First-principles data

Task: estimate the r²SCAN+rVV10 result for orthorhombic Ca3RhBi2 in Pnma.
Answer: avg. Bader charge (Ca) 1.36 e, avg. Bader charge (Rh) -1.22 e and avg. Bader charge (Bi) -1.43 e

Q: What does r²SCAN+rVV10 give for KCuUSe4 in P21/m?
A: The avg. Bader charge (K) is 0.81 e, the avg. Bader charge (Cu) is 0.36 e, the avg. Bader charge (U) is 1.96 e and the avg. Bader charge (Se) is -0.78 e.

Q: What does DFT-r2SCAN give for tetragonal TaNi9Sb2 in P4/mmm?
A: The avg. Bader charge (Ta) is 1.36 e, the avg. Bader charge (Ni) is -0.20 e and the avg. Bader charge (Sb) is 0.24 e.

Task: estimate the DFT-r2SCAN result for monoclinic LiHo3Ge2O8F2 in C2/c.
Answer: avg. Bader charge (Li) 0.91 e, avg. Bader charge (Ho) 2.28 e, avg. Bader charge (Ge) 2.42 e, avg. Bader charge (O) -1.37 e and avg. Bader charge (F) -0.82 e

Task: estimate the r²SCAN+rVV10 result for monoclinic C7H5KOS in C2/c.
Answer: avg. Bader charge (K) 0.85 e, avg. Bader charge (H) 0.06 e, avg. Bader charge (C) 0.08 e, avg. Bader charge (O) -1.26 e and avg. Bader charge (S) -0.45 e

Q: What does r²SCAN+rVV10 give for orthorhombic Cs2PdBr2Cl2 in Cmmm?
A: The avg. Bader charge (Cs) is 0.86 e, the avg. Bader charge (Pd) is 0.54 e, the avg. Bader charge (Br) is -0.52 e and the avg. Bader charge (Cl) is -0.60 e.

Q: What does r²SCAN+rVV10 give for C24H16CoN10Se2 in P-1?
A: The avg. Bader charge (Co) is 1.39 e, the avg. Bader charge (C) is 0.25 e, the avg. Bader charge (N) is -0.89 e, the avg. Bader charge (H) is 0.10 e and the avg. Bader charge (Se) is -0.01 e.

Q: What does DFT-r2SCAN give for tetragonal YCu2PuO2S2 in P4mm?
A: The avg. Bader charge (Y) is 2.17 e, the avg. Bader charge (Cu) is 0.43 e, the avg. Bader charge (Pu) is 1.99 e, the avg. Bader charge (O) is -1.35 e and the avg. Bader charge (S) is -1.15 e.

Task: estimate the DFT-r2SCAN result for tetragonal Pt9In2Bi in P4/mmm.
Answer: avg. Bader charge (Pt) -0.37 e, avg. Bader charge (In) 1.14 e and avg. Bader charge (Bi) 1.07 e

Q: What does r²SCAN+U give for monoclinic CrP2O7 in P2_1/c?
A: The avg. Bader charge (Cr) is 2.23 e, the avg. Bader charge (P) is 3.91 e and the avg. Bader charge (O) is -1.44 e.

Q: What does r²SCAN+rVV10 give for TlHg2AlCl4 in P1?
A: The avg. Bader charge (Tl) is 0.72 e, the avg. Bader charge (Hg) is 0.05 e, the avg. Bader charge (Al) is 2.46 e and the avg. Bader charge (Cl) is -0.82 e.

Task: estimate the DFT-r2SCAN result for orthorhombic Nb3V2Ru in Cmmm.
Answer: avg. Bader charge (Nb) 0.32 e, avg. Bader charge (V) 0.24 e and avg. Bader charge (Ru) -1.46 e

Task: estimate the DFT-r2SCAN result for LuRuGe in Pnma.
Answer: avg. Bader charge (Lu) 1.60 e, avg. Bader charge (Ru) -1.06 e and avg. Bader charge (Ge) -0.54 e

Task: estimate the DFT-r2SCAN result for cubic ScCuAgGa in F-43m.
Answer: avg. Bader charge (Sc) 1.53 e, avg. Bader charge (Cu) -0.56 e, avg. Bader charge (Ag) -0.77 e and avg. Bader charge (Ga) -0.20 e

Task: estimate the DFT-r2SCAN result for cubic HfV4W in F-43m.
Answer: avg. Bader charge (Hf) 1.26 e, avg. Bader charge (V) -0.01 e and avg. Bader charge (W) -1.23 e

Q: What does DFT-r2SCAN give for SrAg4Ge2 in Cmmm?
A: The avg. Bader charge (Sr) is 1.41 e, the avg. Bader charge (Ag) is -0.15 e and the avg. Bader charge (Ge) is -0.40 e.